Calculated properties

| Compound | Space group | System | Functional | Remark | Result |
|---|---|---|---|---|---|
| (010) 180° DW in polar Pca21-phase HfO2 | - | with the tetragonal pattern kept and the polar layers in register | HSE06 on r2SCAN+rVV10 geometries | not checked against measurements | computed band gap Eg (of a single domain, on the supercell's k-mesh) 6.12 eV; computed band gap Eg (with the walls, on the supercell's k-mesh) 6.01 eV; VBM shift relative to a single domain 0.13 eV; conduction band edge relative to a single domain's 0.03 eV |
| amorphous InGaZnO4 quenched at 270 K/ps | - | O atom (bonded to 1 In, 1 Ga and 2 Zn; 3.43 Å from the defect) at interstitial H (charge +1; as a hydroxyl; nearest metals Ga at 2.4 Å, Zn at 2.4 Å, Zn at 2.6 Å, Zn at 2.9 Å and Zn at 3.2 Å) | r²SCAN | such values missed their lab check; a learned potential made the glass | NQCC C_Q for ¹⁷O -2.01 MHz; quadrupolar asymmetry parameter ηQ 0.64 |
| amorphous indium gallium zinc oxide with an atomic ratio of In:Ga:Zn = 5:1:6 | - | O atom (of a hydroxyl; neighbours Zn at 1.99 Å (which has 4 O), In at 2.28 Å (6 O), In at 2.38 Å (4 O); H at 0.975 Å; 0.97 Å from the defect) at interstitial H (charge -1; as a hydroxyl; nearest metals Zn at 2.4 Å, In at 2.6 Å, In at 2.8 Å, In at 2.9 Å and In at 3.1 Å) | LAK on r2SCAN geometries | such values missed their lab check; a learned potential made the glass; metals trap two of the electrons, and in HSE06 such forms are almost never as stable as charge +1; includes a lasting rearrangement of the glass | NQCC C_Q for ¹⁷O -5.78 MHz; quadrupolar asymmetry parameter ηQ 0.49 |
| CaRh2Ge2 | I4/mmm | - | r²SCAN | - | a-axis length 4.142 Å; unit cell dimension c 10.409 Å |
| borophosphosilicate glass (BPSG) with 3 B and 2 P atoms per 14 Si atoms (Si28B6P4O75 cell) | - | reaction Si-O + NH3 → Si-NH2 + H-O of one molecule with one Si-O bond, for one representative 1.61 Å Si–O bond, attacked Si coordinated by 4 O, leaving O by 2 Si, Si–O–Si angle 150° | r2SCAN+rVV10 | not checked against measurements; the glass is a bond-switching model; other bonds change too | reactant complex energy with respect to the isolated molecule and the empty glass -0.39 eV |
| surface reaction BN(ads) → B(ads) + N(ads) on Co/Si-terminated CoSi(100) | - | - | optB88-vdW//rev-vdW-DF2 | not checked against measurements | energy of reaction with all species adsorbed separately 1.34 eV |
| amorphous Ta2O5 with 4.7 OH/nm² | - | reaction Ru(C6H6)(chd) → Ru(C6H6)* + chd (Ru(C6H6)(chd) = (benzene)(1,3-cyclohexadiene)ruthenium), simulation cell cross-section 1.27 nm² | HSE06-D3(BJ)//r2SCAN+rVV10 | not checked against measurements; one patch of a glass that a learned potential made; the slab has a lower form | reaction energy from the separated reactants to the adsorbed products 0.44 eV; overall reaction energy, separated reactants to separated products 1.19 eV; gaseous product desorption energy 0.76 eV |
| gas-phase reaction Al(CH3CH(CH2)CH3)2(CH3) → Al(CH3CH(CH2)CH3)(CH3) + CH3CH(CH2)CH3 | - | - | ωB97M(2)//PBE0-D3(BJ) | not checked against measurements | molar enthalpy of reaction at 298 K 335.5 kJ mol⁻¹ |